DFT results

IrAsTe in Pca2_1 by HSE06 -> E_form -0.66 eV/atom
GdZnAsO in P4/nmm by LC-ωPBE -> net magnetization 1.75 μ_B/atom